Simulation summary

Within r²SCAN+rVV10, the reaction C8H17S* → C8H17* + S* at a full inhibitor layer of 1-octanethiol (bound by OctSH → C8H17S* + ½ H2; 5.9 per nm²) on bare Mo(110) (1.54 nm² cell) (remark: this method missed its lab check on layers' densities and losses; the products may lie far above their lowest places) is found to have a reaction energy (to the adsorbed products) of 0.24 eV.
Within rev-vdW-DF2//r²SCAN+rVV10, the reaction CoCp(CO)2 → Co(C5H5)(CO)* + CO (CoCp(CO)2 = dicarbonyl(cyclopentadienyl)cobalt) at a full inhibitor layer of (dimethylamino)trimethylsilane (bound by SiMe3(NMe2) + H* → SiC3H9* + C2H7N; 2.8 per nm²), less one molecule per cell, on amorphous SiO2 with 4.1 OH/nm² (1.45 nm² periodic slab model) (remark: not checked against measurements; one patch of a glass that a learned potential made; the slab has a lower form) is found to have a reaction energy (from the separated reactants to the adsorbed products) of 1.62 eV and a reaction energy (from the separated reactants to the separated products) of 1.63 eV.